First-principles data

At the r²SCAN+rVV10 level, the (010) surface of Y6PSe3S2 [C2/m] (5.9 Å film) shows a surface energy of 1.2 J/m².
At the DFT-HSE06 level, Co8Au [I4/mmm] shows a density of states within about 0.2 eV of the Fermi level of 0.324 states/eV per atom, a spin polarisation near the Fermi level of -41.64 % and a largest spin moment on one atom of 2.013 μB.
At the HSE06+D3(BJ) level, a neutral S vacancy (site 2 of 7) in NbMo3S7Se [Cm] (24-atom cell, from the pure elements) (remark: doubtful: it includes the strain energy of another functional's geometry) shows a formation energy of 3.9 eV.
At the MS-B86bl level, an Au substitutional on Mg (Au_Mg) in MgHgZn4Te6 [P3m1] (on 1 of 4 sublattice sites) (remark: doubtful: the moment doesn't fit the electron count, so bands are partly filled on this k-mesh) shows a net spin moment of the cell of 0.554 μB and a largest spin moment on one atom of 0.075 μB.